Task: estimate the PBEsol ΔSCF on r2SCAN+rVV10 geometries result for a C atom (bonded to 3 H and N; one of 2 alike) of intact adsorbed SiH3(NMe2) on bare Si(100), with buckled dimers (p(2×2)) (coverage 0.85 per nm²) (remark: not checked against measurements; at best metastable, as a reacted form is lower).
Answer: core-level C 1s binding-energy shift (relative to C bonded to 3 H and N in gaseous SiH3(NMe2)) -0.65 eV

Q: What does r2SCAN give for F at the coincidence interface of Mo(110) with Ta-terminated WC-type TaN(0001) (one solute atom per 1.05 nm², matched at 15:14 surface cells, rotated by 0.4°, TaN strained by 1.4% and -0.7%) (remark: not checked against measurements; an idealized interface, with no sites tried inside the TaN; the host has moments that may be an artifact)?
A: The free-surface segregation energy from a substitutional site in bulk Mo (negative if bound) (solute on the TaN fracture surface) is -6.29 eV.

Task: estimate the B2GP-PLYP-D3(BJ)//ωB97X-D3(BJ) result for electron-attachment-induced CO loss from gas-phase Pt(CO)$_2$(OH$_2$) giving Pt(CO)(OH$_2$)⁻ (remark: not checked against measurements).
Answer: thermochemical threshold energy at 0 K 0.44 eV

Q: What does HSE06 on r2SCAN geometries give for an O atom (neighbours Ga at 1.86 Å (which has 5 O), Zn at 1.87 Å (4 O), In at 2.05 Å (5 O); 2.51 Å from the defect) at an O vacancy (charge +2; the missing O was bonded to 2 In and 2 Zn; nearest metals Zn at 2.2 Å, Zn at 2.4 Å, In at 2.5 Å, In at 2.7 Å and Ga at 2.9 Å) in amorphous indium gallium zinc oxide with an atomic ratio of In:Ga:Zn = 2:1:1 (remark: such values missed their lab check; a learned potential made the glass; includes a lasting rearrangement of the glass)?
A: The quadrupole coupling C_Q of ¹⁷O is 3.84 MHz and the field-gradient asymmetry η is 0.08.

Q: What does LAK on r2SCAN geometries give for an O atom (bonded to 2 In and 2 Zn; 3.85 Å from the defect) at interstitial H (charge -1; as a hydroxyl; nearest metals Zn at 2.5 Å, Zn at 2.5 Å, In at 2.6 Å, Ga at 2.7 Å and Ga at 2.9 Å) in amorphous InGaZnO4 of low density (5.53 g/cm³) (remark: such values missed their lab check; a learned potential made the glass; metals trap two of the electrons, and in HSE06 such forms are almost never as stable as charge +1)?
A: The quadrupole coupling C_Q of ¹⁷O is -1.88 MHz.

Task: estimate the r2SCAN result for Zn at the Σ17(410)[001] STGB in fcc Cu (substituting for Cu 2.2 Å from the boundary plane, one solute atom per 0.79 nm²) (remark: this method missed its lab check).
Answer: segregation energy from a substitutional site in bulk Cu (negative if bound) -0.04 eV

Task: estimate the HSE06+D3(BJ)//r2SCAN+rVV10 result for Au_6 on single-layer WSe$_2$ (unreacted with the surface) (remark: the same calculation in r2SCAN+rVV10 missed its lab check; the flat form isn't level).
Answer: energy of the heaped or upright form less the flat-lying form 0.33 eV

Q: What does r2SCAN+rVV10 give for pyridine adsorbed on fluorinated rutile TiO2(110), with 5.2 terminal F and 5.2 bridging F per nm² (coverage 0.87 per nm², intact) (remark: the surface is metastable, as it has a lower form)?
A: The deformation energy of the surface is 1.20 eV, the deformation energy of the adsorbate is 0.04 eV, the interaction energy of the deformed adsorbate and surface is -1.99 eV and the nonlocal dispersion term of the adsorption energy is -0.34 eV.

Task: estimate the ωB97M-V//ωB97X-D3(BJ) result for gaseous MgCp(SMe) (name: (cyclopentadienyl)(methanethiolato)magnesium).
Answer: S 3p share of the orbital emptied by vertical ionization 90 %, H 1s share of the orbital emptied by vertical ionization 5 %, C 2p share of the orbital emptied by vertical ionization 4 % and root-mean-square radius of the orbital emptied by vertical ionization 1.6 Å

Q: What does r2SCAN give for an unsupported (111) film with a thickness of 2.28 nm, made of Mo (Im-3m) (25 atomic layers) (remark: this method missed its lab check on elements' work functions)?
A: The work function is 4.00 eV.

Q: What does PW6B95-D3(BJ)//ωB97X-D3(BJ) give for the pre-reactive complex in the gas-phase reaction of MoCl$_5$ with HOSiH$_2$OSiH$_2$OH to give Mo(OSiH$_2$OSiH$_2$OH)Cl$_4$ and HCl (doublet; second reactant: a molecular model of a pair of neighbouring silanols; surface modeled: silica) (remark: not checked against measurements)?
A: The enthalpy at 298 K relative to the separated reactants is -69.1 kJ/mol.

Task: estimate the r2SCAN + Boltzmann transport with a constant mean free path result for Zr$_5$Sb$_3$P (P6$_3$/mcm) (r2SCAN structure) (remark: this method missed its lab check).
Answer: ordinary weak-field Hall coefficient at 295 K (negative if electron-like) (field along a) -3.28 ×10⁻¹⁰ m³/C, ordinary weak-field Hall coefficient at 295 K (negative if electron-like) (field along c) -11.0 ×10⁻¹⁰ m³/C and ordinary weak-field Hall coefficient at 295 K (negative if electron-like) (averaged over directions) -5.84 ×10⁻¹⁰ m³/C

Q: What does r2SCAN on HSE06 geometries give for the (V$_{\mathrm{Al}}$–N$_{\mathrm{O}}$) defect complex in alpha-Al$_2$O$_3$ (charge -3, spin 1/2, about C1 symmetry, nucleus: Al with 5 O at 1.85 to 2.00 Å and 1 N at 1.89 Å, 1.89 Å from the atom with the most spin) (remark: the isotropic part lacks core polarization)?
A: The isotropic ²⁷Al hyperfine coupling a is -30.3 MHz and the axial ²⁷Al hyperfine coupling b (A∥ = a + 2b) is 0.47 MHz.

Task: estimate the r2SCAN-D4/SMD//B3LYP-D4 result for the aqueous oxidation of the Si-H bond of SiH(GeH3)F-H (a cluster model of SiGe) by H2O2 (3 further explicit waters, etchant at 1 mol/L, multistep oxidation) (remark: this method missed its lab check; in ωB97M-V/SMD it lies below a neighboring minimum, so is no barrier from that side).
Answer: Gibbs energy of the first transition state relative to the separated reactants (Si-O forms and H transfer, 25 °C) 22.7 kJ/mol

Task: estimate the PBE0-D3(BJ)//ωB97X-D3(BJ) result for an intermediate in the insertion MoO$_2$I$_2$(g) + SiF$_2$(g) → MoO$_2$(SiF$_2$I)I(g) (singlet, with both the old and the new bonds) (remark: not checked against measurements).
Answer: enthalpy at 298 K relative to the separated reactants -86.7 kJ/mol

Q: What does harmonic transition-state theory on rev-vdW-DF2 give for the reaction Al(CH3)Cl* → Al(CH3)* + Cl* on Al/Sc-terminated Al3Sc(111) (remark: this method missed its lab check on barriers)?
A: The log10 of the forward rate constant in s⁻¹ (200 °C) is 10.8, the log10 of the forward rate constant in s⁻¹ (300 °C) is 11.2, the log10 of the forward rate constant in s⁻¹ (400 °C) is 11.4 and the log10 of the backward rate constant in s⁻¹ (300 °C, per site at unit coverages) is 11.2.

Task: estimate the CCSD(T)//ωB97X-D3(BJ) result for the gas-phase EI fragmentation MoCl$_3$Br$_2$ + e⁻ → [MoCl$_3$Br]⁺ + Br + 2e⁻ (remark: not checked against measurements; some of this molecule's thresholds have a large triples correction).
Answer: thermochemical threshold energy at 0 K 9.94 eV

Q: What does ωB97M-V/SMD//B3LYP-D4 with 12 explicit outer waters give for the triply charged cation [Ru(C$_2$H$_7$NO)$_2$(H$_2$O)$_2$]³⁺ in water (octahedral, doublet, ligand bound by 2 alcohol OH and 2 amine N, protonated at coordinated alcohol O ×2; ligand, in any protonation state: ethanolamine) (remark: a structure keeps a stray imaginary mode)?
A: The total intrinsic atomic orbital charge on the outer waters is 0.68 e.

Task: estimate the HSE06 result for polar orthorhombic (Pca21) HfO$_2$ with V on 6.25% of the cation sites and N on 3.12% of the anion sites (stress-free, one quasi-random Hf30V2O62N2 cell, single domain, axis 1 the long one and 3 along the polarization as counted from fluorite) (remark: not checked against measurements).
Answer: elastic constant C44 91 GPa, elastic constant C55 74 GPa and elastic constant C66 119 GPa

Q: What does ωB97M-V/C-PCM//B3LYP-D4 give for the aqueous cleavage of the Si-O bond of Si(CH3)-O at a corner of the cage Si4O6, whose other corners bear H (a cluster model of a low-k organosilicate) by HF with H3O⁺ (3 further explicit waters, etchant at 1 mol/L, its parts already together, associative path) (remark: this method missed its lab check; in ωB97M-V/SMD it lies below a neighboring minimum, so is no barrier from that side)?
A: The Gibbs energy of the first transition state relative to the separated reactants (Si-F forms and 2 H transfers, 25 °C) is 74.8 kJ/mol.

Q: What does PBE0-D3(BJ)//ωB97X-D3(BJ) give for gaseous MnCl(CO)4 (name: tetracarbonylchloromanganese) (remark: not checked against measurements)?
A: The adiabatic ionization energy is 7.84 eV, the vertical electron affinity is 2.07 eV, the adiabatic electron affinity is 2.42 eV and the anion vertical detachment energy is 2.69 eV.

Q: What does HSE06 ΔSCF on r2SCAN geometries give for the (N$_{\mathrm{C}}$–C$_{\mathrm{Si}}$) defect complex in 4H-SiC (4H polytype, charge +1, on the Si site with 4 C at 1.88 to 1.89 Å and the C site with 4 Si at 1.88 to 1.90 Å, atom: N with 3 Si at 1.78 Å, part of the defect) (remark: such values missed their lab check)?
A: The core-level N 1s binding-energy shift (relative to N on C's site at charge +1) is -1.63 eV.

Q: What does ωB97X-D3(BJ) give for gaseous GeH3I⁺ (doublet, cation of: iodogermane)?
A: The zero-point energy is 0.642 eV, the lowest harmonic wavenumber is 191 cm-1 and the highest harmonic wavenumber is 2284 cm-1.

Task: estimate the ωB97M-V without VV10//ωB97X-D3(BJ) result for gaseous Re(OH)3 (name: trihydroxorhenium) (remark: not checked against measurements).
Answer: mean static electronic polarizability 8.62 Å³

Task: estimate the ωB97M-V//ωB97X-D3(BJ) result for the gas-phase ion-pair formation e⁻ + SiH2(OEt)2 → SiH2(OEt)⁻ + OEt⁺ (rearranged) + e⁻ (remark: not checked against measurements).
Answer: thermochemical threshold energy at 0 K 9.89 eV

Task: estimate the r2SCAN result for the fluorine-containing 70° asymmetric GB with boundary planes (10 -6 -4 1) and (8 -6 -2 -9) in hcp ruthenium (lowest arrangement found, 3.97 solute atoms per nm²) (remark: not checked against measurements; the solute changed the boundary's structure; a lower structure may exist).
Answer: segregation energy from its most stable site in bulk Ru (negative if bound) (mean per solute atom) -3.52 eV

Q: What does r2SCAN-D4/SMD//B3LYP-D4 give for HF-induced Si–H bond rupture in Si(OH)F$_2$-H in aqueous media (3 further explicit waters, etchant at 1 mol/L, associative path) (remark: this method missed its lab check; the change with temperature is unreliable)?
A: The log10 of the Eyring rate per bond in s⁻¹ (80 °C, 1 mol/L of etchant) is 5.3.

Task: estimate the transition-state theory on r2SCAN+rVV10 result for the reaction O-H* + HfCp2Cl2 → O-Hf(C5H5)Cl2* + CpH (HfCp2Cl2 = dichlorobis(cyclopentadienyl)hafnium) on amorphous HfO2 with 6.7 OH per nm² (1.19 nm² cell, gas at 10 Pa) (remark: this method missed its lab check on sticking probabilities; one patch of a glass that a learned potential made; with estimated vibrations).
Answer: log10 of the prefactor of the reaction from the adsorbed state in s⁻¹ (250 °C) 11.6 and log10 of the rate constant of the reaction from the adsorbed state in s⁻¹ (250 °C) 5.4

Q: What does HISS give for nitrogen substituting for oxygen in amorphous indium gallium oxide with In:Ga = 1:5 (at an O site originally bonded to Ga at 1.84 Å, Ga at 1.84 Å, Ga at 1.92 Å, Fermi level at the conduction band minimum, against ½N2 and ½O2) (remark: a learned potential made the glass; not checked against measurements, and a related check on crystals missed; a single hole may be bound too weakly; one site in one model)?
A: The formation energy (charge 0) is 4.39 eV.

Q: What does HSE06 give for near-interfacial V_O defect with one F atom added, a-Al$_2$O$_3$ on a-In$_3$GaZn$_2$O$_8$ (5.2 Å into the amorphous Al2O3 from interface 1) (remark: one site in one model; a nearby site is lower; a lower state of another sort isn't counted; a lower structure may be missing; not checked against measurements)?
A: The binding energy (positive if bound) relative to a free F atom (Fermi level at the VBM of amorphous In3GaZn2O8) is 3.29 eV, the binding energy (positive if bound) relative to a free F atom (Fermi level at mid-gap of amorphous In3GaZn2O8) is 4.42 eV and the binding energy (positive if bound) relative to a free F atom (Fermi level at the CBM of amorphous In3GaZn2O8) is 5.55 eV.

Q: What does HSE06-D3(BJ)//r2SCAN+rVV10 give for the reaction Ni(PMe3)* + 2 Cl* → Ni vacancy + NiCl2(PMe3)(g) at a top Ni atom (originally bonded to 5 Cl) on NiCl$_2$(10-14) surface (1.44 nm² cell) (remark: not checked against measurements; a structure isn't fully relaxed; another spin state is close in energy)?
A: The desorption energy of the etch product is 3.48 eV.

Q: What does r2SCAN give for the coincidence interface of Mo(110) with N-terminated wurtzite AlN(000-1) (matched at 6:5 surface cells, rotated by 19.5°, AlN strained by 1.4% and -0.6%) (remark: an idealized interface)?
A: The shortest Mo-Al distance across the interface is 2.73 Å and the shortest Mo-N distance across the interface is 2.14 Å.